DFT results

formula & symmetry & functional & result & experiment \\
\hline
C5H5NOS & Pna21 & r²SCAN+rVV10 shifted to the HSE06 gap & real part of the refractive index for E ∥ a at 589 nm 2.01; refractive index for 589 nm light polarised parallel to the b-axis 1.65; RI at 589 nm (along c) 2.02 & - \\
Fe$_{4}$(C$_{2}$O$_{4}$)(PO$_{4}$)$_{2}$·2H$_{2}$O & P2$_{1}$/c, monoclinic & r²SCAN+U+rVV10 shifted to the HSE06 gap & n (λ = 589 nm, E at 4° to a) 1.70; refractive index for 589 nm light polarised parallel to the b-axis 1.71; refractive index n for 589 nm light polarised almost normal to the a–b plane 1.80 & - \\
CsRb$_{2}$Ag$_{3}$Sb$_{2}$ (cesium rubidium silver antimonide) & R$\bar{3}$m, rhombohedral & r²SCAN+rVV10 shifted to the HSE06 gap & ordinary index n$_{o}$ at 589 nm (E ⊥ c) 3.55; RI at 589 nm (along c) 3.65 & - \\
LiDyZrS$_{4}$ (lithium dysprosium zirconium sulfide) & Imma, orthorhombic & r²SCAN shifted to the HSE06 gap & real part of the refractive index for E ∥ a at 589 nm 2.85; refractive index for 589 nm light polarised parallel to the b-axis 2.58; RI at 589 nm (along c) 2.75 & - \\
Y3BiSe6 & P21/m & r²SCAN+rVV10 shifted to the HSE06 gap & n (λ = 589 nm, E at 30° to a) 3.34; refractive index for 589 nm light polarised parallel to the b-axis 3.43; n(589 nm) at 11° from c 3.45 & - \\
RaLa2Cr2O7 & I4/mmm & r²SCAN+U shifted to the HSE06 gap & ordinary index n$_{o}$ at 589 nm (E ⊥ c) 2.17; RI at 589 nm (along c) 2.23 & - \\
KSbClF$_{3}$ & Pbca, orthorhombic & r²SCAN shifted to the HSE06 gap & real part of the refractive index for E ∥ a at 589 nm 1.74; refractive index for 589 nm light polarised parallel to the b-axis 1.74; RI at 589 nm (along c) 1.69 & - \\
Ca2MnFeO5 & Pnma & r²SCAN+U shifted to the HSE06 gap & real part of the refractive index for E ∥ a at 589 nm 2.09; refractive index for 589 nm light polarised parallel to the b-axis 2.11; RI at 589 nm (along c) 2.10 & - \\
Na3AsOS3 & Cmc21 & r²SCAN shifted to the HSE06 gap & real part of the refractive index for E ∥ a at 589 nm 2.08; refractive index for 589 nm light polarised parallel to the b-axis 2.04; RI at 589 nm (along c) 1.87 & - \\
γ-Sr$_{3}$WO$_{6}$ & - & r²SCAN shifted to the HSE06 gap & refractive index for 589 nm light polarised parallel to the b-axis 2.03; n (λ = 589 nm, E at 3° to a) 2.05; refractive index n for 589 nm light polarised almost normal to the a–b plane 2.05 & - \\
C$_{16}$H$_{36}$I$_{8}$N$_{4}$O$_{4}$Pb$_{3}$ & P$\bar{1}$, triclinic & r²SCAN shifted to the HSE06 gap + SOC & refractive index at 589 nm in a direction 44° from the b axis 2.00; refractive index at 589 nm in a direction 51° from the b axis 2.12; n(589 nm) at 42° from c 2.22 & - \\
BaCeCu$_{2}$Cl$_{8}$ (barium cerium copper chloride) & P$\bar{3}$, trigonal & r²SCAN+rVV10 shifted to the HSE06 gap & ordinary index n$_{o}$ at 589 nm (E ⊥ c) 1.75; RI at 589 nm (along c) 2.95 & - \\
Rb$_{3}$Ta$_{2}$NCl$_{10}$ & I4/mmm, tetragonal & r²SCAN+rVV10 shifted to the HSE06 gap & ordinary index n$_{o}$ at 589 nm (E ⊥ c) 1.88; RI at 589 nm (along c) 2.02 & - \\
Cs$_{4}$PdAs$_{2}$S$_{8}$ & P$\bar{1}$, triclinic & r²SCAN+rVV10 shifted to the HSE06 gap & n (λ = 589 nm, E at 34° to a) 2.09; refractive index at 589 nm in a direction 41° from the b axis 2.10; n(589 nm) at 38° from c 2.33 & - \\
alpha-PbO2-type MgF$_{2}$ & - & r²SCAN shifted to the HSE06 gap & real part of the refractive index for E ∥ a at 589 nm 1.38; refractive index for 589 nm light polarised parallel to the b-axis 1.38; RI at 589 nm (along c) 1.39 & MgF2 (P42/mnm): refractive index 1.38 (single crystal, at 500 nm, in the basal plane, 298 K), refractive index 1.384 (single crystal, at 1500 nm, along c) \\
NaAcTc$_{2}$O$_{8}$ (sodium actinium technetium oxide) & I$\bar{4}$, tetragonal & r²SCAN shifted to the HSE06 gap & ordinary index n$_{o}$ at 589 nm (E ⊥ c) 1.88; RI at 589 nm (along c) 2.17 & - \\